1. a-In-Ga-O (cation ratio In:Ga = 1:2), O atom (bonded to 4 Ga at 1.95 to 2.12 Å), defect-free, quenched sample 5: r2SCAN with semicore states (remark: such values missed their lab check; a learned potential made the glass; the sign means little, as η is near 1) ¹⁷O quadrupole coupling constant (C_Q) -2.84 MHz
2. amorphous In-Ga-Zn oxide (In:Ga:Zn = 1:4:1), O atom (bonded to 1 In and 2 Ga at 1.82 to 2.14 Å), defect-free, quenched sample 6: LAK on r2SCAN geometries (remark: such values missed their lab check; a learned potential made the glass) ¹⁷O quadrupole coupling constant (C_Q) 5.64 MHz
3. a-InGaZnO (In:Ga:Zn = 2:1:2), O atom (bonded to 1 In and 2 Zn; to 1 In and 3 Zn without the defect; 1.89 Å from the defect) at an O vacancy (charge +2; the missing O was bonded to 3 In and 1 Zn; nearest metals Zn at 2.0 Å, In at 2.2 Å, In at 2.6 Å, Zn at 2.8 Å and In at 3.2 Å): HSE06 on r2SCAN geometries (remark: such values missed their lab check; a learned potential made the glass) ¹⁷O quadrupole coupling constant (C_Q) 5.24 MHz
4. amorphous In-Ga-Zn oxide (In:Ga:Zn = 3:2:1), O atom (bonded to 2 In and 1 Zn; to 3 In and 1 Zn without the defect; 3.96 Å from the defect) at an O vacancy holding one H (charge -1; as H on metal; the missing O was bonded to 2 In and 1 Ga; nearest metals Ga at 1.9 Å, In at 2.3 Å, In at 2.3 Å, In at 3.3 Å and In at 3.5 Å): HSE06 on r2SCAN geometries (remark: such values missed their lab check; a learned potential made the glass; it may ionize in a larger cell; metals trap two of the electrons, and in HSE06 such forms are almost never as stable as charge +1) ¹⁷O quadrupole coupling constant (C_Q) 5.01 MHz
5. a-InGaZnO (In:Ga:Zn = 5:1:6), O atom (bonded to 2 In and 1 Zn; 2.73 Å from the defect) at an O vacancy with one H 2.1 Å away (charge -1; as H on metal; the missing O was bonded to 2 In and 2 Zn; the metals nearest to the vacant site are In at 1.4 Å, Zn at 2.2 Å, Zn at 2.6 Å, Zn at 2.7 Å and In at 2.7 Å): LAK on r2SCAN geometries (remark: such values missed their lab check; a learned potential made the glass; the structure isn't a minimum in HSE06; it may ionize in a larger cell; metals trap two of the electrons, and in HSE06 such forms are almost never as stable as charge +1) ¹⁷O quadrupole coupling constant (C_Q) 3.77 MHz
6. amorphous Ga-Zn oxide (Ga:Zn = 2:1), O atom (bonded to 3 Ga and 1 Zn; 3.37 Å from the defect) at interstitial H (charge -1; as a hydroxyl; nearest metals Ga at 2.4 Å, Ga at 2.4 Å, Ga at 2.7 Å, Zn at 2.8 Å and Ga at 3.1 Å): r²SCAN (remark: such values missed their lab check; a learned potential made the glass; metals trap two of the electrons; includes a lasting rearrangement of the glass) ¹⁷O quadrupole coupling constant (C_Q) 2.06 MHz, quadrupole asymmetry parameter η 0.31
7. amorphous In-Ga oxide (In:Ga = 1:5), O atom (bonded to 3 Ga; 3.40 Å from the defect) at interstitial H (charge -1; as H on metal; nearest metals Ga at 1.7 Å, In at 1.8 Å, Ga at 2.3 Å, In at 2.8 Å and Ga at 3.6 Å): LAK on r2SCAN geometries (remark: such values missed their lab check; a learned potential made the glass; usually not the lowest form at this charge) ¹⁷O quadrupole coupling constant (C_Q) 5.62 MHz
8. a-In-Ga-O (cation ratio In:Ga = 2:1), O atom (bonded to 2 In and 1 Ga; 1.50 Å from the defect) at interstitial H (charge -1; as a hydroxyl; nearest metals Ga at 2.4 Å, In at 2.5 Å, In at 2.7 Å, In at 2.7 Å and In at 2.8 Å): HSE06 on r2SCAN geometries (remark: such values missed their lab check; a learned potential made the glass; metals trap two of the electrons, and in HSE06 such forms are almost never as stable as charge +1) ¹⁷O quadrupole coupling constant (C_Q) 3.69 MHz
9. amorphous In-Ga-Zn oxide (In:Ga:Zn = 2:1:3), O atom (bonded to 3 In and 1 Zn; 3.84 Å from the defect) at interstitial H (charge -1; as H on metal; nearest metals Zn at 1.7 Å, Zn at 1.9 Å, Zn at 2.5 Å, Zn at 2.8 Å and Zn at 3.1 Å): LAK on r2SCAN geometries (remark: such values missed their lab check; a learned potential made the glass; usually not the lowest form at this charge; includes a lasting rearrangement of the glass) ¹⁷O quadrupole coupling constant (C_Q) -2.51 MHz
10. a-InGaZnO (In:Ga:Zn = 2:3:1), O atom (bonded to 1 In, 1 Ga and 1 Zn; 3.65 Å from the defect) at interstitial H (charge +1; as a hydroxyl; nearest metals Zn at 2.5 Å, In at 2.7 Å, Zn at 2.7 Å, In at 2.8 Å and Ga at 3.1 Å): LAK on r2SCAN geometries (remark: such values missed their lab check; a learned potential made the glass; includes a lasting rearrangement of the glass) ¹⁷O quadrupole coupling constant (C_Q) 4.24 MHz
11. a-InGaZnO (In:Ga:Zn = 1:1:4), O atom (bonded to 4 Zn; 3.12 Å from the defect) at interstitial H (charge -1; as a hydroxyl; nearest metals Zn at 2.5 Å, Zn at 2.7 Å, Zn at 2.8 Å, Zn at 2.8 Å and Ga at 3.0 Å): LAK on r2SCAN geometries (remark: such values missed their lab check; a learned potential made the glass; metals trap two of the electrons, and in HSE06 such forms are almost never as stable as charge +1) ¹⁷O quadrupole coupling constant (C_Q) -2.18 MHz
12. amorphous Ga-Zn oxide (Ga:Zn = 5:1), O atom (bonded to 3 Ga; 2.55 Å from the defect) at interstitial H (charge -1; as H on metal; nearest metals Ga at 1.7 Å, Ga at 1.8 Å, Ga at 2.8 Å, Ga at 3.0 Å and Ga at 3.6 Å): LAK on r2SCAN geometries (remark: such values missed their lab check; a learned potential made the glass; usually not the lowest form at this charge; includes a lasting rearrangement of the glass) ¹⁷O quadrupole coupling constant (C_Q) 4.29 MHz
13. a-In-Ga-O (cation ratio In:Ga = 3:1), O atom (bonded to 4 In at 2.16 to 2.32 Å), defect-free, quenched sample 6: LAK on r2SCAN geometries (remark: such values missed their lab check; a learned potential made the glass) ¹⁷O quadrupole coupling constant (C_Q) 2.51 MHz
14. amorphous In-Zn oxide (In:Zn = 2:1), O atom (bonded to 3 In and 1 Zn; to 2 In and 1 Zn without the defect; 2.67 Å from the defect) at interstitial H (charge -1; as H on metal; nearest metals In at 2.0 Å, In at 2.1 Å, In at 2.8 Å, In at 3.0 Å and Zn at 3.0 Å): LAK on r2SCAN geometries (remark: such values missed their lab check; a learned potential made the glass; usually not the lowest form at this charge; includes a lasting rearrangement of the glass) ¹⁷O quadrupole coupling constant (C_Q) -3.25 MHz
15. a-InGaZnO (In:Ga:Zn = 1:3:2), O atom (bonded to 2 Ga and 1 Zn; 2.78 Å from the defect) at an O vacancy holding two H (charge +2; as one H on metal and a hydroxyl; the missing O was bonded to 1 Ga and 3 Zn; nearest metals Zn at 1.8 Å, Zn at 1.9 Å, Ga at 2.2 Å, Zn at 2.9 Å and Ga at 3.3 Å): HSE06 on r2SCAN geometries (remark: such values missed their lab check; a learned potential made the glass) ¹⁷O quadrupole coupling constant (C_Q) 6.26 MHz
16. a-InGaZnO (In:Ga:Zn = 3:1:2), O atom (neighbours Ga at 1.85 Å (which has 4 O), Zn at 1.96 Å (3 O), In at 2.06 Å (5 O), Zn at 2.43 Å (6 O); 2.9 Å from the defect) at an O vacancy holding two H (charge 0; as two H on metals; the missing O was bonded to 1 In and 2 Zn; nearest metals Zn at 2.0 Å, In at 2.0 Å, Zn at 2.3 Å, In at 3.2 Å and Ga at 3.5 Å): LAK on r2SCAN geometries (remark: such values missed their lab check; a learned potential made the glass; the sign means little, as η is near 1) ¹⁷O quadrupole coupling constant (C_Q) 3.05 MHz, quadrupole asymmetry parameter η 0.94
17. a-InGaZnO (In:Ga:Zn = 1:3:6), O atom (bonded to 2 In and 2 Zn; 3.58 Å from the defect) at interstitial H (charge -1; as a hydroxyl; nearest metals Ga at 2.3 Å, Zn at 2.3 Å, Zn at 2.6 Å, Zn at 2.7 Å and Zn at 2.8 Å): HSE06 on r2SCAN geometries (remark: such values missed their lab check; a learned potential made the glass; metals trap two of the electrons, and in HSE06 such forms are almost never as stable as charge +1) ¹⁷O quadrupole coupling constant (C_Q) -2.21 MHz
18. a-Ga-Zn-O (cation ratio Ga:Zn = 1:1), O atom (bonded to 2 Ga and 1 Zn; 3.59 Å from the defect) at an O vacancy holding one H (charge +1; as H on metal; the missing O was bonded to 1 Ga and 2 Zn; nearest metals Zn at 1.6 Å, Zn at 1.9 Å, Ga at 2.8 Å, Ga at 3.2 Å and Ga at 3.4 Å): LAK on r2SCAN geometries (remark: such values missed their lab check; a learned potential made the glass; includes a lasting rearrangement of the glass) ¹⁷O quadrupole coupling constant (C_Q) 5.26 MHz
19. InGaZnO4 (amorphous, quench rate = 3 K/ps), O atom (bonded to 1 In, 1 Ga and 1 Zn; 3.90 Å from the defect) at an O vacancy holding two H (charge +2; as one H on metal and a hydroxyl; the missing O was bonded to 2 In and 2 Zn; nearest metals In at 2.1 Å, In at 2.1 Å, Zn at 2.2 Å, Zn at 2.5 Å and Ga at 3.4 Å): LAK on r2SCAN geometries (remark: such values missed their lab check; a learned potential made the glass) ¹⁷O quadrupole coupling constant (C_Q) -2.78 MHz
20. a-InGaZnO (In:Ga:Zn = 3:1:1), O atom (bonded to 3 In and 1 Ga; 3.15 Å from the defect) at interstitial H (charge -1; as H on metal; nearest metals In at 1.7 Å, Ga at 2.4 Å, Ga at 2.9 Å, In at 2.9 Å and In at 3.2 Å): r²SCAN (remark: such values missed their lab check; a learned potential made the glass; usually not the lowest form at this charge; the sign means little, as η is near 1) ¹⁷O quadrupole coupling constant (C_Q) -1.74 MHz, quadrupole asymmetry parameter η 0.97
21. a-In-Ga-O (cation ratio In:Ga = 1:1), O atom (bonded to 3 In; 3.13 Å from the defect) at interstitial H (charge +1; as a hydroxyl; nearest metals Ga at 2.3 Å, Ga at 2.4 Å, Ga at 2.7 Å, Ga at 2.8 Å and In at 2.9 Å): HSE06 on r2SCAN geometries (remark: such values missed their lab check; a learned potential made the glass) ¹⁷O quadrupole coupling constant (C_Q) 6.31 MHz
22. a-In-Zn-O (cation ratio In:Zn = 1:2), O atom (bonded to 4 Zn; to 1 In and 4 Zn without the defect; 2.50 Å from the defect) at an O vacancy (charge +2; the missing O was bonded to 3 Zn; nearest metals Zn at 2.1 Å, Zn at 2.2 Å, Zn at 2.8 Å, Zn at 2.8 Å and Zn at 3.2 Å): LAK on r2SCAN geometries (remark: such values missed their lab check; a learned potential made the glass) ¹⁷O quadrupole coupling constant (C_Q) -1.60 MHz
23. a-Ga-Zn-O (cation ratio Ga:Zn = 1:5), O atom (bonded to 4 Zn at 1.94 to 2.09 Å), defect-free, quenched sample 6: LAK on r2SCAN geometries (remark: such values missed their lab check; a learned potential made the glass) ¹⁷O quadrupole coupling constant (C_Q) 1.77 MHz
24. a-In-Zn-O (cation ratio In:Zn = 5:1), O atom (bonded to 2 In and 2 Zn; 3.73 Å from the defect) at interstitial H (charge -1; as a hydroxyl; nearest metals Zn at 2.5 Å, In at 2.6 Å, In at 2.9 Å, In at 2.9 Å and In at 3.0 Å): r²SCAN (remark: such values missed their lab check; a learned potential made the glass; it may ionize in a larger cell; metals trap two of the electrons, and in HSE06 such forms are almost never as stable as charge +1) ¹⁷O quadrupole coupling constant (C_Q) 2.54 MHz, quadrupole asymmetry parameter η 0.24